ordered PbS0.8Te0.2 (R-3m), under biaxial strain of +2% in the (11-20) plane / r²SCAN (remark: without LO-TO splitting) / highest Γ-point phonon frequency 225 1/cm
ZrPtCoZn (I-4m2) / r²SCAN (remark: without LO-TO splitting) / highest Γ-point phonon frequency 215 1/cm